rhombohedral Li2ZrPd2As2 (No. 166)
functional: r2SCAN
net magnetic moment: 0.0 μB/atom

K2ZrS3 (Cmc21)
functional: PBE
volume: 30 Å³/atom

RbAuS (Cmcm)
functional: PBE
net magnetic moment: 0.0 μB/atom

orthorhombic LaPt2B2 (No. 70)
functional: r2SCAN
formation energy: -0.7 eV/atom

monoclinic MnPtF8 (No. 5)
functional: r²SCAN+U
largest atomic moment: 2.40 μB
magnetisation: 0.00 T
lead of parallel spins over the best other order: -1 meV per magnetic atom

RbAlMo2O8 (P-3)
functional: r2SCAN
density: 3.62 g/cm³
energy above competing phases: -20 meV/atom
cohesive energy: 5.64 eV/atom

monoclinic MgNbO3F (No. 7)
functional: r2SCAN
bulk modulus: 131 GPa

half-Heusler NbCoSn
functional: r2SCAN
density: 8.62 g/cm³
energy above competing phases: -157 meV/atom
cohesive energy: 5.11 eV/atom
measured: density = 8.54 g/cm³ (MgAgAs type, X-ray density)

LiV2O4 (C2/m)
functional: r²SCAN+U
net magnetic moment: 0.4 μB/atom

triclinic BiC6F3 (No. 2)
functional: r²SCAN+rVV10
shear modulus: 63 GPa
Young's modulus: 154 GPa

Cs3AgI4 (P-421c)
functional: r²SCAN+rVV10
net magnetic moment: 0.0 μB/atom

cubic NiIn2 (No. 225)
functional: r2SCAN
calculated band gap: 0.0 eV

K6Ca(NO3)8 (R3m)
functional: r²SCANh
calculated band gap: 4.5 eV

orthorhombic MgBe2Se3 (No. 36)
functional: HSE06
calculated least direct gap: 4.47 eV

tetragonal MgGa (No. 123)
functional: PBE
formation energy: -0.1 eV/atom
measured: MgGa (I41/a): formation enthalpy = -26 kJ/mol, or -0.13474 eV/atom (referred to solid Mg and solid Ga)

orthorhombic RbBaBr3 (No. 62)
functional: r²SCAN+rVV10
volume: 41 Å³/atom

Cs6SbAs (R-3m)
functional: r²SCAN+rVV10
volume: 44 Å³/atom

tetragonal USbS (No. 129)
functional: PBEsol
net magnetic moment: 0.8 μB/atom

monoclinic MgSiSe3 (No. 12)
functional: r²SCAN+rVV10
calculated band gap: 2.4 eV

tetragonal TiMnCo4Si2 (No. 123)
functional: PBE
formation energy: -0.5 eV/atom

monoclinic V(PO4)F (No. 15)
functional: r²SCAN+U
remark: the magnetic order is undecided
largest atomic moment: 0.82 μB
magnetisation: 0.14 T
lead of parallel spins over the best other order: 0.0 meV per magnetic atom

triclinic Li4OsO5 (No. 2)
functional: r2SCAN
net magnetic moment: 0.0 μB/atom

orthorhombic LaYCrN4 (No. 63)
functional: r2SCAN
volume: 15 Å³/atom

orthorhombic CoPS (No. 31)
functional: r2SCAN
formation energy: -0.6 eV/atom

K3Mn2O8 (R-3m)
functional: r2SCAN
remark: the magnetic order is undecided
net magnetic moment: 0.1 μB/atom

CrTi2O5 (Cmcm)
functional: r²SCAN+U
calculated least direct gap: 0.62 eV

cubic Rb2TlSbCl6 (No. 225)
functional: r2SCAN
net magnetic moment: 0.0 μB/atom

rhombohedral WSeS (No. 160)
functional: r²SCANh
volume: 20 Å³/atom

triclinic RbV2O5 (No. 1)
functional: r²SCAN+U
volume: 17 Å³/atom

triclinic PbZnInF7 (No. 1)
functional: HSE06
net magnetic moment: 0.0 μB/atom

WPt3 (P63/mmc)
functional: PBE
shear modulus: 104.7 GPa
Young's modulus: 279 GPa

C5H2NBrCl4 (P1), no spin
functional: r²SCAN+D4
calculated band gap: 3.3 eV